{"compound": "diffusion of the interstitial C along the coincidence interface of Al3Sc(111) with Ti(0001)", "system": "matched at 1:4 surface cells, rotated by 0°, Ti strained by -1.6% and -1.6%", "method": "r²SCAN", "remark": "this method missed its lab check; an idealized interface; the defect probably lies lower away from the interface", "migration energy along [10-1] [eV]": 1.18, "migration energy along [-12-1] [eV]": 1.18, "lowest activation energy for migration along the boundary minus that in the bulk [eV]": -0.80, "migration barrier in the easiest direction minus the bulk's, plus the segregation energy [eV]": -2.23}
{"compound": "ruthenium dioxide", "space_group": "P4₂/mnm", "system": "rutile-type structure, in tension along [100], other stresses relaxed", "method": "r²SCAN", "remark": "run without spin, though a magnetic state lies lower at the highest stress; past the first instability in r2SCAN", "elastic strain energy per atom under a tensile strain of 17.5% [meV atom⁻¹]": 144.8, "elastic strain energy per atom under a tensile strain of 20% [meV atom⁻¹]": 193.6, "elastic strain energy per atom under a tensile strain of 22.5% [meV atom⁻¹]": 248.3, "elastic strain energy per atom under a tensile strain of 25% [meV atom⁻¹]": 307.3, "elastic strain energy per atom under a tensile strain of 27.5% [meV atom⁻¹]": 368.6, "elastic strain energy per atom under a tensile strain of 30% [meV atom⁻¹]": 430.1}
{"compound": "interstitially incorporated O₂ molecule in amorphous indium-gallium oxide (In:Ga molar ratio of 1:2)", "method": "r²SCAN", "remark": "a learned potential made the glass; not checked against measurements; it may sooner change its charge at most sites; a lower hop is often missed; one hop doesn't show how mobile it is; the sites that gave a value needn't be typical", "standard deviation across sites adjoining voids of the lowest barrier height ΔE‡ for one-step relocation of O₂ (net charge 0) [eV]": 0.87}
{"compound": "reaction of Sc(CH₃O)₂Br with CH₃OH to form Sc(CH₃O)₃ and HBr in the gas phase", "method": "ωB97X-D3(BJ)", "298 K reaction entropy at 1 bar [J/(mol K)]": -4.9, "reaction zero-point energy change ΔE_ZPE [kJ mol⁻¹]": -14.0}
{"compound": "SiF₃I adsorbed on the Si-terminated HfSi(210) surface (b < c < a)", "method": "rev-vdW-DF2", "remark": "this method missed its lab check on binding energies", "ΔG_ads (harmonic approximation, 200 °C, 10 Pa) [eV]": 0.52, "ΔG_ads (harmonic approximation, 300 °C, 10 Pa) [eV]": 0.76, "ΔG_ads (harmonic approximation, 400 °C, 10 Pa) [eV]": 1.00}
{"compound": "substitutional W on the Al site at the Al₃Sc(111)/Ru(0001) coincidence interface", "system": "substituting on the most open Al site, one solute atom per 0.87 nm², matched at 3:13 surface cells, rotated by 16.1°, Ru strained by 2.7% and 2.7%", "method": "r²SCAN", "remark": "not checked against measurements; an idealized interface, with no sites tried inside the Ru", "impurity segregation energy with respect to a substitutional lattice site in bulk Al₃Sc (negative if bound) [eV]": 0.11}
{"compound": "clean rutile GeO₂(110) slab", "system": "ordered monolayer of the alcohol C10H5F17O (R-OH → RO* + H*, R = 1H,1H,2H,2H-perfluorodecyl, H* on a surface anion)", "method": "r2SCAN+rVV10 on rev-vdW-DF2 geometries", "remark": "not checked against measurements; sensitive to the slab's thickness; a small difference, which magnifies errors", "reaction energy ΔE_r per molecule inserted into the monolayer (from 2.24 to 2.80 molecules/nm², negative if downhill) [eV]": -2.5}
{"compound": "periclase (magnesium oxide)", "system": "(Ga_Mg–N_O) defect complex, charge 0, C4v symmetry, atom: the defect's N, with 1 Ga and 5 Mg as neighbours", "method": "r²SCAN", "single-atom spring constant k_max along the stiffest direction with all other atoms clamped [eV/Å²]": 22.5, "second-largest eigenvalue of the single-atom Hessian (all other atoms frozen) [eV/Å²]": 17.5, "self-force constant along the softest principal axis with the rest of the lattice frozen [eV/Å²]": 17.4}
{"compound": "HfO2", "space_group": "Pca21", "system": "Ti on Hf's site next to interstitial H, charge +2, C1 symmetry, local vibrational mode: the 2nd highest of 3, a bend or wag of H across its bond to O", "method": "r²SCAN", "Δω_harm (¹⁶O → ¹⁸O at an O site 0.97 Å from the defect H) [cm⁻¹]": -2.5}
{"compound": "MgZnO₂:Si (space group Pmc2₁) with Si substituting 6.25% of Zn, [Si_Zn] = 1.3×10²¹ cm⁻³", "system": "ordered alloy, periodic array of neutral dopants, at the undoped r2SCAN lattice, no spin-orbit coupling", "method": "HSE06 on r2SCAN geometries", "remark": "this method missed its lab check", "calculated ΔE_g (undoped host, same electron density, jellium background) [eV]": -0.300, "absorption-edge upshift ΔE (undoped host + jellium, same electron concentration n) [eV]": 1.419, "optical mass m_opt with the donors replaced by host atoms and jellium at the same free-electron count [m_e]": 0.548, "unscreened ħω_p (undoped host, same electron count, jellium background) [eV]": 2.58}
{"compound": "In-Zn-O in the amorphous phase (In:Zn at. ratio 1:5)", "system": "O atom (bonded to 4 Zn; 3.29 Å from the defect) at an O vacancy (charge 0; the missing O was bonded to 1 In and 3 Zn; nearest metals In at 2.1 Å, Zn at 2.2 Å, Zn at 2.5 Å, Zn at 2.7 Å and Zn at 3.1 Å)", "method": "r²SCAN", "remark": "not checked against measurements; a learned potential made the glass; it may ionize in a larger cell; with the core hole its sign may differ", "initial-state O 1s binding energy relative to the average for oxygen in the defect-free film [eV]": 0.06, "O 1s binding energy shift without final-state effects, relative to the same atom in the absence of the defect [eV]": 0.23}
{"compound": "a single Re adatom on bare α-quartz SiO2(0001), closed by siloxane bridges", "method": "transition-state theory on r2SCAN+rVV10", "remark": "this method missed its lab check on barriers; the search for paths was incomplete; the adatom is metastable, as it's lower once it enters or rearranges the surface; the prefactor is assumed, and may be tenfold off; only a scale, as the barrier is under 3 kT", "adatom hop rate per path along the easy diffusion direction at 25 °C [s⁻¹]": 1.5e+12, "adatom hop rate per path along the easy diffusion direction at 100 °C [s⁻¹]": 2.5e+12, "adatom hop rate per path along the easy diffusion direction at 250 °C [s⁻¹]": 4.9e+12, "adatom hop rate per path along the easy diffusion direction at 400 °C [s⁻¹]": 7.5e+12}
{"compound": "mixed-dimer GaP(001)-(2×4) surface, otherwise clean", "system": "reaction AsH3(g) + Cl* → AsH2* + HCl(g) (exchange with a surface group; the molecule's H atom bonds to the surface group's Cl atom, and the rest of the molecule stays on the surface) at a surface Ga atom, a neighbouring P bears H, 2.36 nm² cell", "method": "RPBE//r2SCAN+rVV10", "remark": "not checked against measurements; the barrier may be largely the molecule's release from another site", "E_a (largest rise from a local minimum to a saddle point) [eV]": 1.00, "saddle-point energy relative to the reactant asymptote [eV]": 0.90, "reverse barrier (from the adsorbed state) [eV]": 1.12, "effective barrier with desorption included (largest climb from any state to a later one along the reaction path) [eV]": 1.00}
{"compound": "NH₂/NH-terminated β-Si₃N₄(0001) with 6.0 NH₂ nm⁻² and 6.0 NH nm⁻²", "system": "Si atom (in C6H18N3Si; bonded to 3 N, and to N of the surface) of the adsorbed product of the step N-H* + SiH(NMe2)3 → N-Si(NMe2)3* + H2, coverage 0.67 per nm²", "method": "PBEsol ΔSCF on r2SCAN+rVV10 geometries", "remark": "not checked against measurements; the product may have lower forms", "Si 2p3/2 CLS vs. Si bonded to H and 3 N in gas-phase SiH(NMe2)3 [eV]": -0.97}
{"compound": "amorphous 2:1:1 indium-gallium-zinc oxide", "system": "O atom (bonded to 3 In and 1 Zn; 3.47 Å from the defect) at an O vacancy (charge +2; the missing O was bonded to 2 In and 1 Ga; nearest metals In at 2.0 Å, In at 2.3 Å, Ga at 2.5 Å, In at 3.1 Å and In at 3.4 Å)", "method": "HSE06 on r2SCAN geometries", "remark": "such values missed their lab check; a learned potential made the glass; includes a lasting rearrangement of the glass", "¹⁷O QCC (C_Q) [MHz]": -2.93}
{"compound": "C_O + H near the interface of amorphous Al₂O₃ on amorphous In₃GaZn₂O₈", "system": "0.3 Å into the amorphous Al2O3 from interface 1", "method": "r²SCAN", "remark": "one site in one model; includes a wider rearrangement of the stack; its depth differs with its charge; not checked against measurements", "energy gain on capture of a free H atom (positive if bound) without change of the charge state +3 [eV]": 4.50, "energy gain on capture of a free H atom (positive if bound) without change of the charge state +1 [eV]": 3.69}